First-principles data

Task: estimate the r2SCAN+rVV10//rev-vdW-DF2 result for the reaction Ir(CH2CHCH2)(CO)3* + O* → Ir(CH2CHCH2)(CO)2* + CO2* on the Ir(100) surface (remark: the same calculation in rev-vdW-DF2 missed its lab check; only an estimate, as no saddle converged).
Answer: ETS − EIS, with the reactants adsorbed separately as the initial state 1.29 eV

Q: What does optB88-vdW//rev-vdW-DF2 give for Rh(acac)3* + O* → Rh(CH3C(O)CHC(CH2)O)(acac)2* + OH* on Rh(100) (acac: acetylacetonate) (remark: the same calculation in rev-vdW-DF2 missed its lab check)?
A: The ETS − EIS, with the reactants adsorbed separately as the initial state is 0.91 eV.